Simulation summary

1. Sr2Mn4Si3Ge (Amm2), under 8 GPa pressure: HSE06 calculated band gap 0.00 eV
2. In3Al4AsP6 (R3m): r2SCAN volume 23.0 Å³ per atom
3. C18H16N2O4 (P-1), -1% biaxial strain in the (100) plane: HSE06+D3 calculated smallest direct gap 3.654 eV, hole mass (harmonic mean over directions) 3.706 m_e
4. CdSiO3 (R-3c): HSE06 formation energy -1.97 eV per atom; vs lab value: CdSiO3 (monoclinic, P21/c): formation enthalpy = -1189 kJ/mol (298 K)
5. In2MnZr2S6 (C2/m): MACE-MPA-0 (machine-learned potential) bulk modulus 28 GPa
6. FeCo3Si2 (C2/m): MACE-MPA-0 (machine-learned potential) (remark: doubtful) elastic constant C44 60.41 GPa, Poisson's ratio (Hill average) 0.377, longitudinal speed of sound in a polycrystal 6.304 km/s, transverse speed of sound in a polycrystal 2.800 km/s, elastic Debye temperature 424.6 K
7. K2NaFeBr6 (Fm-3m): mBEEF (remark: not the ground state; doubtful) electron effective mass 3.56 electron masses
8. TiTaCo3Cu (R3m): PET-OMat-S (machine-learned potential) formation energy -0.17 eV per atom
9. NiFe (Pm-3m): mBEEF calculated band gap 0.00 eV
10. In2AlP2As (P3m1), -1.6% biaxial strain in the (0001) plane: GFN1-xTB (tight binding) energy relative to the unstrained cell 4.502 meV/atom, mean in-plane stress, positive in tension -1.819 GPa
11. Ba2GaSn2 (Cmc21): PET-MAD-S 1.6 (machine-learned potential) shear modulus (Hill average) 14.26 GPa, Young's modulus (Hill average) 36.78 GPa, Poisson's ratio (Hill average) 0.289, longitudinal speed of sound in a polycrystal 3.026 km/s, transverse speed of sound in a polycrystal 1.648 km/s, elastic Debye temperature 164.6 K
12. ScSiO (R-3m): MS1 electron effective mass 0.85 electron masses
13. NaRb2Ag3BiSb (R3m): PET-OMat-S (machine-learned potential) shear modulus (Hill average) 2.51 GPa, Young's modulus (Hill average) 6.81 GPa, elastic constant C11 14.88 GPa, elastic constant C12 5.39 GPa, elastic constant C13 3.84 GPa, elastic constant C33 14.97 GPa
14. FeNi5As (P4/mmm), at 2.5 GPa: PBEsol magnetic moment 0.67 μB per atom
15. CuNi2In (I-4m2): r2SCAN formation energy -0.02 eV per atom
16. Zr2WTi2C5 (R3m), [0001] axis strained uniaxially by +2%: PBEsol calculated band gap 0.00 eV